DFT results

formula & system & functional & remark & energy required for removal at the least strongly held site found, any ligands being taken from the surface [eV] \\
\hline
surface formed by adsorbing 6.6 HF per nm² on hydroxylated MgO(111) with 13.1 bridging OH groups per nm² & removal of one surface atom as H2O(g), 0.92 nm² cell & HSE06//r2SCAN+rVV10 & not checked against measurements; a rebuilt layer, which a real surface needn't reach; an upper bound & 0.61 \\
reconstructed clean β-Ga2O3(010) surface after replacement of 7.3 O atoms per nm² with 2 F each & removal of one surface atom as GaF3(g), 1.37 nm² cell & RPBE//r2SCAN+rVV10 & not checked against measurements; a rebuilt layer, which a real surface needn't reach; an upper bound & 2.90 \\
surface-hydroxylated bixbyite In2O3(111) (3.4 × 10¹⁴ bridging OH/cm²) after HCl uptake of 2.3 × 10¹⁴ cm⁻² & removal of one surface atom as H2O(g), 1.78 nm² cell & HSE06//r2SCAN+rVV10 & not checked against measurements; a rebuilt layer, which a real surface needn't reach; an upper bound & 0.74 \\
hydroxylated rutile SnO2(110), with 4.7 terminal OH and 4.7 bridging OH per nm², after adsorbing 3.1 HF per nm² & removal of one surface atom as H2O(g), 1.29 nm² cell & HSE06//r2SCAN+rVV10 & not checked against measurements; an upper bound; sensitive to the slab's thickness & 0.69 \\
Si(100) slab with H surface coverage of 6.8 atoms per square nanometre, built from the bare p(2×2) surface with buckled dimers & removal of one surface atom as SiH4(g), 1.18 nm² cell & rev-vdW-DF2//r2SCAN+rVV10 & not checked against measurements; an upper bound & 5.31 \\
initially bare Si0.5Ge0.5(100), with buckled dimers (p(2×2)), after adsorbing 4.9 F per nm² & removal of one surface atom as GeF4(g), 1.23 nm² cell & rev-vdW-DF2//r2SCAN+rVV10 & not checked against measurements; a rebuilt layer, which a real surface needn't reach; an upper bound; one random arrangement of the alloy & 7.54 \\
initially bare InP(110), after adsorbing 4.1 HF per nm² & removal of one surface atom as PF3(g), 1.47 nm² cell & rev-vdW-DF2//r2SCAN+rVV10 & not checked against measurements; a rebuilt layer, which a real surface needn't reach; an upper bound & 1.79 \\
Br-covered Au(100) at a coverage of 17.8 Br atoms/nm², starting from the clean surface & removal of one surface atom as AuBr(g), 1.34 nm² cell & RPBE//r2SCAN+rVV10 & not checked against measurements; a rebuilt layer, which a real surface needn't reach; an upper bound & 0.10 \\
OH-terminated 4H-SiC(0001) (one OH per surface Si) with 1.0 OH/nm² replaced by Cl & removal of one surface atom as SiCl(g), 0.98 nm² cell & RPBE//r2SCAN+rVV10 & not checked against measurements; an upper bound; on the hexagonally stacked one of this polytype's two terraces; the starting surface has a lower form & 7.78 \\
Br-covered Pt(111) at a coverage of 3.7 Br atoms/nm², starting from the clean surface & removal of one surface atom as Pt(g), 0.80 nm² cell & RPBE//r2SCAN+rVV10 & not checked against measurements; an upper bound & 4.86 \\
initially bare amorphous HfO2, after adsorbing 10.0 HCl per nm² & removal of one surface atom as H2O(g), 1.20 nm² cell & rev-vdW-DF2//r2SCAN+rVV10 & not checked against measurements; a rebuilt layer, which a real surface needn't reach; an upper bound; one patch of a glass that a learned potential made & 0.85 \\
Cl-covered Mo(100) at a coverage of 15.2 Cl atoms/nm², starting from the clean surface & removal of one surface atom as MoCl4(g), 0.79 nm² cell & rev-vdW-DF2//r2SCAN+rVV10 & not checked against measurements; a rebuilt layer, which a real surface needn't reach; an upper bound; r2SCAN+rVV10's magnetism here may be an artefact & 0.55 \\
O-covered TiN(100) at a coverage of 11.2 O atoms/nm², starting from the clean surface & removal of one surface atom as NO(g), 0.71 nm² cell & rev-vdW-DF2//r2SCAN+rVV10 & not checked against measurements; a rebuilt layer, which a real surface needn't reach; an upper bound; the slab may be too thin & 5.21 \\
initially bare cubic TaN(100), after replacing 2.6 N per nm² by O & removal of one surface atom as TaO2(g), 0.77 nm² cell & r2SCAN+rVV10 & not checked against measurements; a rebuilt layer, which a real surface needn't reach; an upper bound; r2SCAN+rVV10's magnetism here may be an artefact; the starting surface has a lower form & 7.06 \\
O adsorbed on clean diamond C(100)-2×1 with unbuckled dimers, 4.0 atoms/nm² & removal of one surface atom as CO(g), 1.01 nm² cell & rev-vdW-DF2//r2SCAN+rVV10 & not checked against measurements; a rebuilt layer, which a real surface needn't reach; an upper bound; its electronic state is in doubt; r2SCAN+rVV10's magnetism here may be an artefact & 2.41 \\
initially bare Ag(100), after adsorbing 0.8 Cl per nm² & removal of one surface atom as Ag(g), 1.33 nm² cell & r2SCAN+rVV10 & not checked against measurements; an upper bound & 3.57 \\
single layer of MoS2 in which 5.7 S per nm² have been exchanged for Cl & removal of one surface atom as SCl2(g), 1.40 nm² cell & rev-vdW-DF2//r2SCAN+rVV10 & not checked against measurements; a rebuilt layer, which a real surface needn't reach; an upper bound & 7.66 \\
Ge(100) slab with F surface coverage of 3.1 atoms per square nanometre, built from the bare p(2×2) surface with buckled dimers & removal of one surface atom as GeF(g), 1.28 nm² cell & HSE06//r2SCAN+rVV10 & not checked against measurements; an upper bound & 4.05 \\
O-covered W(110) at a coverage of 4.7 O atoms/nm², starting from the clean surface & removal of one surface atom as W(g), 0.85 nm² cell & rev-vdW-DF2//r2SCAN+rVV10 & not checked against measurements; an upper bound & 9.83 \\
GaN(0001), with OH on three in four of the top Ga atoms and H2O on the rest, after adsorbing 1.0 HF per nm² & removal of one surface atom as NH3(g), 1.05 nm² cell & r2SCAN+rVV10 & not checked against measurements; an upper bound; the polar slab has an unscreened field; the starting surface has a lower form & 1.54 \\
F-covered Al(111) at a coverage of 21.8 F atoms/nm², starting from the clean surface & removal of one surface atom as AlF3(g), 0.83 nm² cell & rev-vdW-DF2//r2SCAN+rVV10 & not checked against measurements; a rebuilt layer, which a real surface needn't reach; an upper bound & 3.01 \\
initially bare NiSi(010), in the setting Pnma, whose b is the shortest axis, after adsorbing 14.2 H per nm² & removal of one surface atom as SiH4(g), 1.13 nm² cell & rev-vdW-DF2//r2SCAN+rVV10 & not checked against measurements; a rebuilt layer, which a real surface needn't reach; an upper bound; the starting surface has a lower form & 2.51 \\
I-covered Cu(110) at a coverage of 1.4 I atoms/nm², starting from the clean surface & removal of one surface atom as Cu(g), 0.72 nm² cell & RPBE//r2SCAN+rVV10 & not checked against measurements; an upper bound & 3.16 \\
HF/Y2O3(111) (bixbyite phase, coverage 9.3 nm⁻², clean starting surface) & removal of one surface atom as H2O(g), 1.94 nm² cell & RPBE//r2SCAN+rVV10 & not checked against measurements; a rebuilt layer, which a real surface needn't reach; an upper bound & 0.57 \\
H-covered Pd(111) at a coverage of 15.3 H atoms/nm², starting from the clean surface & removal of one surface atom as Pd(g), 0.79 nm² cell & r2SCAN+rVV10 & not checked against measurements; an upper bound; its electronic state is in doubt; r2SCAN+rVV10's magnetism here may be an artefact & 5.72 \\
initially bare (110) surface of rutile TiO2 after exchanging 1.7 oxygen atoms per square nanometer for 2 fluorine atoms apiece & removal of one surface atom as TiF4(g), 1.15 nm² cell & r2SCAN+rVV10 & not checked against measurements; a rebuilt layer, which a real surface needn't reach; an upper bound; sensitive to the slab's thickness & 6.60 \\
N-covered Ru(0001) at a coverage of 15.9 N atoms/nm², starting from the clean surface & removal of one surface atom as Ru(g), 0.76 nm² cell & r2SCAN+rVV10 & not checked against measurements; a rebuilt layer, which a real surface needn't reach; an upper bound & 7.85 \\
initially clean amorphous InGaZnO4 after adsorption of 3.4 HBr/nm² & removal of one surface atom as GaBr3(g), 1.16 nm² cell & rev-vdW-DF2//r2SCAN+rVV10 & not checked against measurements; a rebuilt layer, which a real surface needn't reach; an upper bound; one patch of a glass that a learned potential made & 4.86 \\
HCl/wz-ZnO(10-10) adsorption system (8.9 molecules nm⁻², initially bare surface) & removal of one surface atom as H2O(g), 1.34 nm² cell & r2SCAN+rVV10 & not checked against measurements; a rebuilt layer, which a real surface needn't reach; an upper bound & 1.68 \\
pristine monoclinic ZrO2(-111) slab after adding 6.8 HBr per nm² as adsorbate & removal of one surface atom as H2O(g), 1.33 nm² cell & rev-vdW-DF2//r2SCAN+rVV10 & not checked against measurements; a rebuilt layer, which a real surface needn't reach; an upper bound & 0.99 \\
F-bearing a-Al2O3 in a rearranged geometry after 1:2 exchange of O for F at 0.9 O sites/nm² & removal of one surface atom as AlF3(g), 1.11 nm² cell & r2SCAN+rVV10 & not checked against measurements; an upper bound; one patch of a glass that a learned potential made & 4.04 \\
H-covered NiAl(110) at a coverage of 17.3 H atoms/nm², starting from the clean surface & removal of one surface atom as AlH3(g), 0.92 nm² cell & rev-vdW-DF2//r2SCAN+rVV10 & not checked against measurements; an upper bound & 3.11 \\